First-principles data

r²SCAN predicts that O-vacancy defect in a-InGaZnO4 cooled at 3 K ps⁻¹ (N = 168 atoms, sample 2, E_F − E_CBM = 0, with respect to ½O2) (remark: a learned potential made the glass; not checked against measurements; corrected for the glass's own relaxation) has an E_f + E_m (lowest formation energy, long-range migration barrier), q = +2 of 3.57 eV.